[optB88-vdW] TiSi₃O₈ in #10, biaxial ε_∥ = +0.5%, (001) plane: direction-averaged hole mass m_h (harmonic mean) = 1.575 m_e, strain energy = 0.624 meV/atom, direction-averaged in-plane stress σ_ip (positive for tension) = 2.291 GPa
[optB88-vdW] GaAlP2 in R3m: direction-averaged hole mass m_h (harmonic mean) = 0.267 m_e